Calculated properties

[GGA-PBE] tetragonal GaBi (P4/nmm), (0 0 1) face, slab thickness = 4.7 Å (remark: doubtful): near-Fermi-level density of states (DOS, window half-width ≈ 0.2 eV) = 0.367 states/eV per atom
[PBEsol+U] tetragonal WTiO4 (I-4m2): near-Fermi-level density of states (DOS, window half-width ≈ 0.2 eV) = 0.333 states/eV per atom
[DFT-LDA] orthorhombic CoAl6 (Immm): near-Fermi-level density of states (DOS, window half-width ≈ 0.2 eV) = 0.337 states/eV per atom
[MS2] monoclinic TiSnS2Se2 (P2/m): near-Fermi-level density of states (DOS, window half-width ≈ 0.2 eV) = 0.188 states/eV per atom
[DFT-LDA] orthorhombic MoFe2B4 (Immm), (0 0 1) face, slab thickness = 6.3 Å: near-Fermi-level density of states (DOS, window half-width ≈ 0.2 eV) = 0.571 states/eV per atom, spin polarization near the Fermi level = -41.02 %, maximum spin magnetic moment on a single atom = 1.772 μB
[GGA-PBE] orthorhombic ordered Hf0.5Ti0.5Si2 (F222), (1 1 0) face, slab thickness = 4.2 Å: near-Fermi-level density of states (DOS, window half-width ≈ 0.2 eV) = 0.434 states/eV per atom
[GGA-PBE] orthorhombic CoNiGe2 (Pmc2_1): near-Fermi-level density of states (DOS, window half-width ≈ 0.2 eV) = 0.363 states/eV per atom
[GGA-PBEsol] LaFe2P2, (101) film, about 7 Å thick (on the ordered crystal's own axes) (remark: doubtful): near-Fermi-level density of states (DOS, window half-width ≈ 0.2 eV) = 1.095 states/eV per atom
[WC] orthorhombic Ag2CuSn (Pmn2_1): near-Fermi-level density of states (DOS, window half-width ≈ 0.2 eV) = 0.270 states/eV per atom
[optB86b-vdW] hcp Sr (P6_3/mmc), (10-10) face, slab thickness = 7.2 Å (remark: doubtful): near-Fermi-level density of states (DOS, window half-width ≈ 0.2 eV) = 1.377 states/eV per atom
[rev-vdW-DF2] beta-Co, (0 0 1) face, slab thickness = 15.6 Å: near-Fermi-level density of states (DOS, window half-width ≈ 0.2 eV) = 1.185 states/eV per atom, spin polarization near the Fermi level = -74.60 %, maximum spin magnetic moment on a single atom = 1.789 μB
[DFT-LDA] AgCoAl (I4mm): near-Fermi-level density of states (DOS, window half-width ≈ 0.2 eV) = 0.482 states/eV per atom, Fermi velocity averaged over the Fermi surface = 4.275 10⁵ m/s